Computed values

the gas-phase dissociative electron attachment e⁻ + Al(iPr)Cl2 → Al(iPr)Cl + Cl⁻ by r²SCAN-D4//ωB97X-D3(BJ) (remark: not checked against measurements) => thermochemical onset at 0 K 1.41 eV
gas-phase ion-pair process e⁻ + SiH(SH) → SiH⁺ + SH⁻ + e⁻ by r²SCAN-D4//ωB97X-D3(BJ) (remark: not checked against measurements) => thermochemical onset at 0 K 9.80 eV
conversion of adsorbed NH$_3$ and adsorbed chlorine into adsorbed NH$_2$ and adsorbed HCl on N/Ti-terminated TiN(100) by RPBE//rev-vdW-DF2 (remark: freeing the products takes more than this barrier; a lower minimum lies just before the saddle; no saddle, and the path may rise further; a reactant or product has no intact minimum) => E$_{max}$(proposed path) − ΣE(separately adsorbed reactants) 1.88 eV
*AlH$_3$ → *AlH$_2$ + *H on the Al/Sc-terminated Al$_3$Sc(111) facet by r²SCAN+rVV10//rev-vdW-DF2 (remark: this method puts whole depositions too far uphill) => surface reaction energy ΔE, each adsorbate in its own cell -0.40 eV
OH- and H-passivated Si(100)-2×1 with one of each per dimer, lined up on opposite sides of the dimer row, reaction O-H* + InMe3 → O-InMe2* + CH4 (first ligand exchange), 1.18 nm² cell by HSE06-D3(BJ)//r²SCAN+rVV10 (remark: its k-points omit Γ, so the gap may be too wide) => calculated electronic gap of the thin slab model with its surface states prior to the reaction step 1.99 eV, energy of the slab's highest occupied state with respect to vacuum prior to reaction -5.25 eV, position of the initial slab's lowest empty electronic state relative to E$_{vac}$ -3.26 eV, calculated E$_{LUMO}$ − E$_{HOMO}$ of the thin slab in the TS configuration (surface states counted) 1.98 eV, calculated thin-slab E$_g$ including surface states after reaction and desorption of any gaseous byproduct 1.95 eV, vacuum-referenced highest occupied level of the reacted slab once any volatile product has desorbed -4.97 eV
reaction of HCl with GeH$_2$(SiH$_3$)–SiH$_3$ (model compound for SiGe) that cleaves the Ge–Si linkage in aqueous solution, 3 further explicit waters, etchant at 1 mol/L, its parts already together, direct path with no adduct by ωB97M-V/C-PCM//B3LYP-D4 (remark: this method missed its lab check; the change with temperature is unreliable; ωB97M-V's barriers for Ge and SiGe are far above those from measured etch rates) => per-bond log10 TST rate (rate in s⁻¹) for 1 M preassociated etchant at T = 80 °C -12.2
CH$_3$C(CH)OH* on Rh(211) by optB88-vdW//rev-vdW-DF2 (remark: the same calculation in rev-vdW-DF2 missed its lab check) => ΔE$_{form}$ with CH$_4$, H$_2$O and H$_2$ gases as the energy reference 2.05 eV
Ge substituting for W in amorphous W$_2$N, mean over sites by r²SCAN (remark: not checked against measurements; a learned potential made the glass; some hops end in hardly any well; only 1 site gave a value; sites were chosen for an easy hop of the host's atom) => activation barrier for a jump into an adjacent vacant W site 2.49 eV, Q − Q$_{self}$ for the vacancy hop, with W as the self-diffusing atom (barrier difference less binding) -0.67 eV
Ge-substituted ZrO$_2$ (monoclinic, P21/c) with a Ge cation fraction of 6.25%, clamped to the polar phase's (001) plane at +2% biaxial strain, in its own lowest orientation, one quasi-random Zr30Ge2O64 cell by r²SCAN+rVV10 => crystallographic density 5.772 g cm⁻³, effective IR-active phonon frequency 340 cm⁻¹
*CH$_3$ → *CH$_2$ + *H on the Hf/N-terminated HfN(100) facet by harmonic transition-state theory on r²SCAN+rVV10//rev-vdW-DF2 (remark: the same calculation in rev-vdW-DF2 missed its lab check on barriers; the program warned about an electronic state) => log10 k$_{fwd}$ (s⁻¹) at 200 °C -2.9, log10 k$_{fwd}$ (s⁻¹) at 300 °C -0.2, log10 k$_{fwd}$ (s⁻¹) at 400 °C 1.6, log10 of the reverse rate constant in s⁻¹ at 300 °C, per site at unit coverages 4.2
the reactant complex of the gas-phase protolysis MoOCl4 + (CH3)3CNH2 → MoO((CH3)3CNH)Cl3 + HCl, singlet by ωB97M-V//ωB97X-D3(BJ) (remark: not checked against measurements) => H$_{rel}$ (298 K, separated reactants as zero) -92.7 kJ/mol
alpha-trisilicon tetranitride (P31c), H-for-N substitution (H$_\text{N}$), on the 2a site with 3 Si neighbours at a mean 1.73 Å by HSE => closest hydrogen–silicon distance, charge state 0 1.43 Å, Δr(H) from the lattice site, q = 0 0.67 Å, closest hydrogen–silicon distance, charge state -2 1.53 Å, Δr(H) from the lattice site, q = -2 1.17 Å, closest hydrogen–silicon distance, charge state -4 1.51 Å, Δr(H) from the lattice site, q = -4 1.44 Å
gaseous AgH, name: silver monohydride by ωB97X-D3(BJ) => Ag–H interatomic distance 1.628 Å
TS(VOCl$_3$ + CH$_3$OH → V(CH$_3$O)(OH)Cl$_3$, gas-phase addition), singlet path by ωB97X-D3(BJ) => length of the breaking H–O bond 1.29 Å, H–O Mayer BO (bond being broken) 0.31, d(V–O) of the forming bond 1.97 Å, MBO(V···O) for the bond being formed 0.73, d(H–O) of the forming bond 1.15 Å, MBO(H···O) for the bond being formed 0.54
monoclinic HfO2 (P21/c), La on Hf's site next to a vacancy of O, charge -2, spin 1/2, on the O site with 3 Hf at a mean 2.08 Å, about C1 symmetry, nucleus: Hf with 7 O at 2.10 to 2.24 Å, 3.27 Å from the atom with the most spin by HSE (remark: hardly checked against measurements for such a metal; the orbital term is left out, and may be large; the isotropic part lacks core polarization) => A$_{iso}$(¹⁷⁷Hf) -13.1 MHz, ¹⁷⁷Hf dipolar HFC A$_{dip}$ (A∥ = A$_{iso}$ + 2A_dip) 4.49 MHz
threefold-coordinated N with a dangling bond (bonded to two Ga and one Al) near Si$_3$N$_4$/Al$_{0.25}$Ga$_{0.75}$N interfaces on polar Al$_{0.25}$Ga$_{0.75}$N faces, 1.0 Å into the Al0.25Ga0.75N from interface 2, the N face, (000-1), of Al0.25Ga0.75N against Si3N4, total charge 0, reaction: N-H + H′2 → N-H′ + HH′ by r²SCAN (remark: one path at one site in one model; an end point may not be fully relaxed; more than one step, with one saddle converged; not checked against measurements) => energy barrier from the initial state to the transition state 1.57 eV